Computed values

- triclinic Ti2CrTa3C6 (P-1), Si_C center (next to 2 Cr, 3 Ta and 1 Ti), 1/12 substitution: PBEsol+DMFT largest screened d-shell local moment in the paramagnetic phase 0.177 μ_B, maximum equal-time d-shell moment 1.862 μ_B
- Ca2Zn2SiGe (P-6m2), (11-20) surface, 4.2 Å film: r²SCAN electron affinity 3.09 eV
- monoclinic ordered Ga0.75Al0.25As0.5Sb0.5 (C2), Sn_Ga center (site 2 of 2), 1/12 substitution: GGA-PBEsol (remark: doubtful) energy of substitution 0.93 eV
- Ag12InSn3 (P4/mmm), neutral Ag vacancy (site 3 of 5), 32-atom cell, from the pure elements: r²SCAN formation energy 0.57 eV
- In2Al2PSb2As (Cmm2): r²SCAN (remark: doubtful) effective mass of electrons 0.10 m0
- tetragonal Ti2CO (I4_1/amd): r²SCAN unit-cell edge length a 4.274 angstrom, c-axis lattice parameter 8.728 angstrom
- monoclinic Ge11C (C2), Ga_Ge center (site 6 of 6), 1/22 substitution: optB86b-vdW calculated E_gap (HOMO-LUMO) 0.000 eV
- (100) tetragonal Sc4Ru3Co surface (I4/mmm), film thickness 6.7 Å: HSE03 net spin moment 0.28 μ_B/atom
- tetragonal Ca2AuNi3Ge4 (P-4m2), neutral Au_Ni center (5-fold site), 30-atom cell, μi = μi(pure element): r²SCAN formation energy 0.41 eV
- Cu2HgSnS2Te2 (C2), Mg substituting for Cu, 1 in 8: HSE energy of substitution -0.94 eV
- rhombohedral La2Ir3Ga (R-3m), Pd_Ir center, 1/12 substitution: BEEF-vdW (remark: doubtful: it includes the strain energy of another functional's geometry) energy of substitution -0.14 eV
- (010) monoclinic Mg6S5Se surface (C2/m), film thickness 16.6 Å: r²SCAN+D3(BJ) electron affinity 2.98 eV
- tetragonal ordered Mg0.5Zn0.5La (P4/mmm), Y_La center, 1/16 substitution: PET-OMat-S (machine-learned potential) energy of substitution 0.05 eV
- (001) orthorhombic Mg5Pt6Al surface (Immm), film thickness 18.7 Å: OFR2 vacuum work function 4.12 eV
- Lu2TiO5 (P21/m): HSE calculated widest gap in the density of states around EF 4.797 eV, calculated E_gap (HOMO-LUMO) 4.797 eV
- trigonal Pt3TeSSe4 (P3m1): optB88-vdW N(E) within ~0.4 eV of EF 0.258 states/eV per atom
- trigonal Ge2As2Te5 (P-3m1), Ir_Ge center, 1/8 substitution: r²SCAN+rVV10 energy of substitution 0.32 eV
- cubic ScZrRu2 (Fm-3m), neutral Ru_Sc center, 32-atom cell, μi = μi(pure element): r²SCAN formation energy 2.42 eV
- tetragonal MgSnP (P4/nmm): SevenNet-0 (machine-learned potential) mean atomic volume 27.0 Å³ per atom
- monoclinic MnSnSe4 (P2/m): DFT-LDA net spin moment 0.47 μ_B/atom
- tetragonal Na4UO5 (I4/m), vanadium atom occupying a U lattice site, 1/4 substitution: HSE calculated widest gap in the density of states around EF 2.367 eV, calculated E_gap (HOMO-LUMO) 1.555 eV, cell spin magnetic moment 1 μ_B, largest on-site spin moment 0.260 μ_B
- cubic Tl2MnBr6 (Fm-3m): GGA-PBEsol magnetocrystalline anisotropy energy (positive for an easy axis) 0.000 meV atom⁻¹, uniaxial magnetocrystalline anisotropy constant Ku (positive for easy axis) 0.000 MJ/m³, μ_orb of the most magnetic element 0.055 μ_B, Poisson's ratio from the Hill-averaged bulk and shear moduli 0.317, longitudinal sound velocity vl (polycrystalline) 2.296 km/s, transverse wave speed cT in a polycrystalline solid 1.189 km/s
- (001) monoclinic KGaSe2 surface (C2/c), film thickness 16.1 Å: optB88-vdW ionization energy 5.25 eV
- RuIr6Ga (P4/mmm), neutral B interstitial, 32-atom cell, from the pure elements: MS1 (remark: doubtful: it includes the strain energy of another functional's geometry) formation energy 0.43 eV